When a chromium-on-gallium substitution (CrGa) in GaInZnO$_4$ (space group R3m) (ordered structure, charge state +1, 2 unpaired electrons) is calculated with r²SCAN, the Cr off-centering distance d$_{off}$ is 0.02 Å.
We ran DFT-LDA on wurtzite-type AlN with magnesium substituted on 8.33% and hafnium on 8.33% of the cation sites ((0001) layer biaxially strained by -1%, one quasi-random Al$_{40}$Mg$_4$Hf$_4$N$_{48}$ structure, one polar domain) (remark: not checked against measurements) and found that its second-order elastic constant C11 is 362 GPa, its second-order elastic constant C12 is 157 GPa, its second-order elastic constant C13 is 124 GPa, its second-order elastic constant C33 is 319 GPa and its second-order elastic constant C44 is 99 GPa.
We ran optB88-vdW//rev-vdW-DF2 on the reaction CN* → C* + N* on Rh(111) precovered with 6.0 N per nm² (1.01 nm² cell) (remark: the same calculation in rev-vdW-DF2 missed its lab check on clean surfaces' barriers; the layer rearranges into a lower form than its reference; the layer has a lower arrangement that the search missed) and found that its reverse reaction barrier with respect to separately adsorbed products is 1.59 eV.
We ran PBEsol on rescaled r²SCAN geometries on a free-standing 4.04 nm thick (111) film of NiSi2 (space group Fm-3m) (39 atomic layers, both faces Si-terminated and cut 0.78 Å above the next Ni layer) (remark: this method missed its lab check on elements' work functions) and found that its Φ is 4.58 eV.
We ran rev-vdW-DF2//r²SCAN+rVV10 on the surface obtained by adsorbing 9.9 HF per nm² on bare a-Al$_2$O$_3$ (in-plane supercell area: 1.11 nm2) (remark: a rebuilt layer, which a real surface needn't reach; one patch of a glass that a learned potential made; the slab may be too thin) and found that its shift of the vacuum level from the unmodified surface, relative to the potential deep in the slab is 0.07 eV.
When Bi segregant at the Ta-terminated Cu(111)/WC-type TaN(0001) coincidence interface (Γ = 1/0.66 atoms/nm², 4:3 interface supercell, twisted by 30°, TaN lattice strained -0.6% and -0.6%) is calculated with RPBE (remark: the same calculation in r2SCAN missed its lab check; an idealized interface, with no sites tried inside the TaN; the conductor would break within itself first), the Rice-Wang ΔW$_{sep}$ per solute, solute retained on the cleaved TaN surface (< 0 embrittling) is -3.32 eV.
When the reaction CH3NH2* → CH3* + NH2* on Si-terminated HfSi(210) (axes b < c < a) is calculated with rev-vdW-DF2 (remark: not checked against measurements), the surface reaction energy ΔE, each adsorbate in its own cell is 0.10 eV.
When the gas-phase dissociative electron attachment e⁻ + AlMe2(NEt2) → AlMe(NEt2) + CH3⁻ is calculated with r²SCAN-D4//ωB97X-D3(BJ) (remark: not checked against measurements), the thermochemical threshold E$_{th}$(0 K) is 3.41 eV.